With a mean-field microkinetic model on rev-vdW-DF2 (worse than guessing on published processes), we obtain for thermal ALD of Ir on Ir(111) from Ir(EtCp)(chd), then O2, then NH3 (doses: 10 Pa for 2 s then 100 Pa for 10 s then 100 Pa for 10 s, with 5 s purges, chd: 1,3-cyclohexadiene) (remark: this model missed its lab check; the model has no sink for the precursor's carbon, so any that stays limits growth; no growth of Ir, with solid IrO2 favoured; that may be false, as this functional puts deposition too far uphill) a net GPC (Ir, 200 °C) of 0.00 atoms/nm².
With HSE06 on r2SCAN geometries, we obtain for an O atom (bonded to 2 In and 1 Ga; 3.83 Å from the defect) at interstitial H (charge +1; as a hydroxyl; nearest metals Ga at 2.4 Å, Zn at 2.6 Å, Ga at 3.2 Å, In at 3.2 Å and Ga at 3.4 Å) in low-density a-InGaZnO4 (ρ = 4.75 g/cm³) (remark: such values missed their lab check; a learned potential made the glass; includes a lasting rearrangement of the glass) a ¹⁷O NMR quadrupolar coupling parameter C_Q of 4.11 MHz.
With PBEsol on r2SCAN geometries, we obtain for dissolved Pt in WSi2 (I4/mmm) (rich limits set by the pure elements or spontaneous vacancies, ignoring other compounds) (remark: not checked against measurements; may not be converged with the cell's size; this route is in doubt) an activation energy for interstitial diffusion at equilibrium under W-rich conditions, referenced to the most stable site of 6.52 eV and an activation energy for interstitial diffusion at equilibrium under Si-rich conditions, referenced to the most stable site of 7.24 eV.
Calculations on the gas-phase DEA reaction SnCl2Br2 + e⁻ → SnClBr2⁻ + Cl with CCSD(T)//ωB97X-D3(BJ) (remark: not checked against measurements) yield a minimum energy thermochemically required for the reaction at 0 K of -0.56 eV.
With DD-r2SCAN, we obtain for the complex formed by a missing O atom and Zr substituting for Hf in monoclinic HfO2 (P2_1/c) (4-fold Hf-coordinated O site, mean distance 2.20 Å, total magnetic moment 1 μB for q = -1 and 0 μB for q = -2) (remark: the spin is unsure) a ΔQ (-1/-2) of 2.01 amu^½ Å and a peak atomic displacement for the -1/-2 charge-state pair of 0.09 angstrom.
Calculations on the aqueous reaction H2O2 + GeF3(SnH3) → H2O + GeF3(OSnH3) (undissociated molecules at 1 mol/L in pure water, no explicit solvent) with LC-ωPBE-D3(BJ)/SMD//B3LYP-D4 (remark: checked against only a few measurements) yield a ΔG at 25 °C of -325.0 kJ/mol.
Calculations on gaseous TiF4(py) (name: tetrafluoro(pyridine)titanium) with PBE0-D3(BJ)//ωB97X-D3(BJ) (remark: not checked against measurements) yield a vertical IP of 10.47 eV, an adiabatic ionization potential (cation consists of loosely bound fragments) of 9.58 eV, an EA_vert of 0.76 eV, an adiabatic electron affinity (anion is a weakly bound complex of fragments) of 1.16 eV and a VDE of the anionic complex of weakly interacting fragments of 3.01 eV.
With CCSD(T)//ωB97X-D3(BJ), we obtain for gaseous WHF2 (name: difluorohydridotungsten) (remark: not checked against measurements; a ground state's spin is unsure) a vertical IP of 8.66 eV, an ionization energy (adiabatic) of 8.19 eV, an EA_vert of 0.97 eV, an adiabatic electron affinity E_ea of 1.23 eV and a vertical photodetachment energy of the anion of 1.69 eV.
With PW6B95-D3(BJ)//ωB97X-D3(BJ), we obtain for the pre-reaction complex of the gas-phase ligand exchange NbCl5 + Al(C2H5)3 → Nb(C2H5)Cl4 + Al(C2H5)2Cl (in the singlet electronic state) (remark: not checked against measurements) a relative enthalpy at 298 K (vs. separated reactants) of -47.2 kJ/mol.
Calculations on gaseous Al(acac) (name: (acetylacetonato)aluminium) with CCSD(T)//ωB97X-D3(BJ) (remark: not checked against measurements) yield a vertical IP of 7.32 eV, an ionization energy (adiabatic) of 6.82 eV, an EA_vert of 0.30 eV, an adiabatic electron affinity E_ea of 0.73 eV and a vertical photodetachment energy of the anion of 1.02 eV.
Calculations on the reaction GaCl3(g) → GaCl2* + Cl* (dissociative adsorption; GaCl2 goes to the Ga adatom and Cl to the Ga rest atom) at an adatom and the nearest rest atom (bare Ga and bare Ga) on clean GaN(0001) with a 2×2 Ga-adatom reconstruction (A = 1.05 nm² per surface cell) with transition-state theory on r2SCAN+rVV10 (remark: this method missed its lab check on barriers; the saddle may be that of another motion) yield a log10 k (s⁻¹) for barrier crossing from the adsorbed state, 700 °C of 9.9, a log10 k (s⁻¹) for barrier crossing from the adsorbed state, 900 °C of 10.4 and a log10 k (s⁻¹) for barrier crossing from the adsorbed state, 1100 °C of 10.7.
Calculations on the Si(CH3)3-NHSiH3 cluster model of SiCN at the first transition state of silicon–nitrogen bond scission by OH⁻ in water (3 further explicit waters, etchant at 1 mol/L, associative path; at this point: Si-O forms) with B3LYP-D4/C-PCM yield a Si–N distance to the leaving group of 1.870 angstrom, an imaginary frequency magnitude of 96 cm-1, a length of the forming Si–O bond of 2.245 angstrom and an angle between the forming bond and the leaving-group bond of 175 degrees.
With rev-vdW-DF2 + harmonic transition-state theory, we obtain for outward diffusion of H at the Al/Sc-terminated Al3Sc(111) surface (the most weakly bound atom of an adsorbed layer of 10.3 H atoms/nm² (9 per cell), with the others left on the surface, from its most stable site 2.15 to 4.3 Å deep to that up to 2.15 Å deep, no tunneling) (remark: not checked against measurements) a log10 of the rate coefficient in 1/s at 200 °C of 12.5, a log10 of the rate coefficient in 1/s at 300 °C of 12.7 and a log10 of the rate coefficient in 1/s at 400 °C of 12.7.
Calculations on gaseous SiMeCl⁺ (doublet, cation of: chloro(methyl)silicon) with ωB97X-D3(BJ) yield a Si partial atomic charge (Hirshfeld) of 0.70 e, a methyl ligand charge (Hirshfeld) of 0.18 e, a Cl partial atomic charge (Hirshfeld) of 0.11 e, a Hirshfeld spin population on the Si atom of 0.68, an integrated Hirshfeld spin density on the methyl group of 0.20 and a Hirshfeld spin population on the Cl atom of 0.12.
With HISS, we obtain for V_O + 2 H near the a-Al2O3/a-InGaZnO4 interface (5.1 Å into the a-Al2O3 from interface 1) (remark: one site in one model; a nearby site is lower; a lower state of another sort isn't counted; a lower structure may be missing; the passivant doesn't stay bonded at the defect; not checked against measurements) a binding energy of 2 H relative to free atoms (positive = bound), with the Fermi level at the valence band maximum of amorphous InGaZnO4 of 11.08 eV and a total binding energy with respect to 2 isolated H atoms (positive = stable), Fermi level at the middle of the a-InGaZnO4 band gap of 7.53 eV.
Calculations on OH⁻ attack on an AlF2(H2O)-OAl(OH)2(H2O) cluster representing Al2O3 with Al–O bond rupture in aqueous medium (explicit solvation by 3 extra waters, 1 molar etchant, hydrolytic mechanism) with ωB97M-V/SMD//B3LYP-D4 (remark: this method missed its lab check; the change with temperature is unreliable; the metal has fewer neighbors than in many solids, so may react far more easily than its film; the metal may hold too few waters; ωB97M-V's barriers on metals are below measured ones; forms with a further bridge, which can be much lower, were left out) yield an overall free-energy barrier ΔG‡ (80 °C, largest climb from the reactants or any earlier minimum) of 18.4 kJ/mol and a base-10 logarithm of the per-bond Eyring rate in s⁻¹ at 80 °C and an etchant concentration of 1 mol L⁻¹ of 10.1.